First-principles data

compound	symmetry	case	method	remark	average lateral strain [%]
MgZnO2	P3m1	-3% uniaxial strain along [0001]	DFT-PBEsol	-	1.002
SrHfNi₂Sb₂ (strontium hafnium nickel antimonide)	R3m, rhombohedral	under uniaxial strain of +1% in the [11̄00] direction	DFT-PBEsol	-	-0.343
Sc₃In₂N₅ (scandium indium nitride)	I4/mmm, tetragonal	under uniaxial strain of +0.75% in the [001] direction	DFT-PBE	-	-0.199
Co-Ni-Cu compound CoNi₆Cu	P4/mmm, tetragonal	under uniaxial strain of +0.8% in the [001] direction	DFT-PBEsol	doubtful	-0.286
AlVC₂ (aluminum vanadium carbide)	P3m1, trigonal	under uniaxial strain of +2% in the [0001] direction	DFT-PBEsol	-	-0.426
MoHf2C3	P63mc	+1.5% uniaxial strain along [11-20]	DFT-PBEsol	-	-0.714
ZnPbO₂ (zinc lead oxide)	P4mm, tetragonal	under uniaxial strain of -0.8% in the [110] direction	rev-vdW-DF2	-	0.407
TiTaC₂ (titanium tantalum carbide)	R3̄m, rhombohedral	under uniaxial strain of +1.6% in the [11̄00] direction	DFT-PBEsol	-	-0.357
Ga₂AlP₃ (gallium aluminum phosphide)	P3m1, trigonal	under uniaxial strain of -1% in the [0001] direction	DFT-PBEsol	-	0.202
anatase (TiO₂)	-	under uniaxial strain of -2.4% in the [001] direction	DFT-PBEsol	-	0.686
rutile-type ZnF₂	-	under uniaxial strain of +3% in the [001] direction	DFT-PBE	-	-1.236
BaSrMn₂O₆ (barium strontium manganese oxide)	P6̄m2, hexagonal	under uniaxial strain of -2.4% in the [11̄00] direction	DFT-r2SCAN	not the ground state	0.548
CuPt-ordered AlGaAs₂	-	under uniaxial strain of -1.5% in the [0001] direction	DFT-PBEsol	-	0.322
ZrO₂ (zirconium oxide)	P4₂/nmc, tetragonal	under uniaxial strain of +3% in the [001] direction	DFT-PBEsol	-	-0.305
TaK₂SbO₆	P4/mmm, tetragonal	under uniaxial strain of +1% in the [110] direction	DFT-r2SCAN	-	-0.235
HfSi₄C₃Ge₂	I4̄m2, tetragonal	under uniaxial strain of -3% in the [001] direction	DFT-PBEsol	-	1.270
SnReS₄ (tin rhenium sulfide)	P6̄m2, hexagonal	under uniaxial strain of +1.5% in the [11̄00] direction	PBE+D3(BJ)	-	-0.503
GaAl₂F₉ (gallium aluminum fluoride)	P4/mmm, tetragonal	under uniaxial strain of -1% in the [110] direction	DFT-PBEsol	-	0.332
In₃CuAs₂Se₂	P4̄m2, tetragonal	under uniaxial strain of +1.5% in the [110] direction	DFT-PBEsol	doubtful	-0.613
Ta₃Nb₃Ru₂C₄ (tantalum niobium ruthenium carbide)	P3̄m1, trigonal	under uniaxial strain of -1% in the [11̄00] direction	DFT-PBE	-	0.264
24R-SiC	R3m, rhombohedral	under uniaxial strain of -1.2% in the [11̄00] direction	DFT-PBE	-	0.177
CoPtOSe	R3m, rhombohedral	under uniaxial strain of +1.5% in the [11̄00] direction	DFT-PBE	-	-0.427
Ga3Al2Sb5	R3m	-1.5% uniaxial strain along [1-100]	DFT-PBEsol	-	0.388
Ca2Sc2CAs2	P-6m2	+3.6% uniaxial strain along [0001]	DFT-PBEsol	-	-0.901